Simulation summary

Crystal & Symmetry & Case & Theory & Remark & Vacuum work function [eV] & experiment \\
\hline
Ru2RhCoAl4 & R3m & (11-20) surface, 6.2 Å film & r2SCAN-L & - & 4.64 & - \\
ZrNiCuSi2 & I-4m2 & (100) surface, 7.4 Å film & r2SCAN+rVV10 & - & 4.53 & - \\
Ag8Ge & - & (100) film, about 9 Å thick, with Li for the outermost Ag & HSE06 & - & 3.04 & - \\
Ta$_2$Mo$_3$S$_{10}$ & - & neutral missing sulfur atom (site 1 of 5) in a sheet, 30 atoms per supercell & r²SCAN & - & 5.78 & - \\
dirubidium tetrachlorochromate (Rb$_2$CrCl$_4$) & No. 139 & (100) facet, 12.4 Å thick & PBEsol & doubtful & 3.46 & - \\
Ti$_2$V$_2$Mn & No. 139 & (110) facet, 8.5 Å thick & v2-sregTM & - & 4.77 & - \\
MgScHfFe & P4mm & (110) surface, 4.3 Å film & WC & - & 3.18 & - \\
Au$_5$Zn$_2$Al$_2$ & No. 12 & (010) facet, 4.4 Å thick & GAM & doubtful & 4.42 & - \\
CaRuBN & P4/nmm & (100) surface, 3.6 Å film & r²SCAN & - & 3.05 & - \\
NiAu & No. 129 & (001) facet, 6.9 Å thick & LDA & - & 5.42 & - \\
BaMg5Ga2 & Immm & (100) surface, 11.2 Å film & PBEsol & - & 3.37 & - \\
2H-gold & - & (11-20) facet, 5.7 Å thick & r²SCAN & - & 5.09 & Au (Fm-3m): work function 5.3 eV \\
NiI$_3$ & No. 148 & nanosheet, 1 layer thick & HSE06+D3(BJ) & - & 6.24 & - \\
Sc$_6$Ru$_5$Co & No. 71 & (001) facet, 6.7 Å thick & vdW-DF-cx & - & 3.95 & - \\
CoNi$_2$ & - & (001)-oriented film, thickness of about 10 Å, with substitution of the outermost Ni by Pt & HSE03 & - & 4.94 & - \\
Al₂GaInN₄ & C2/m & (0 1 0) face, thickness t = 7.5 Å & LDA & - & 4.78 & - \\